Calculations on a single Mo adatom on Zr-substituted Al(111) (Zr in 1/4 of the top layer) with r2SCAN+rVV10 (remark: this method missed its lab check on metal adatoms; the adatom is metastable, as it's lower once it enters or rearranges the surface; functionals disagree on its spin; the added element's arrangement is assumed) yield a ΔE_ads from the free atom (negative = exothermic) of -2.274 eV.